Simulation summary

Task: estimate the r2SCAN result for UCd2P2O10 [C2/m, monoclinic].
Answer: speed of sound (shear waves, polycrystal) 2.662 km s⁻¹ and θD^el 363.8 K

Task: estimate the PBEsol result for Ni8Si [I4/mmm].
Answer: speed of sound (shear waves, polycrystal) 3.305 km s⁻¹ and θD^el 505.6 K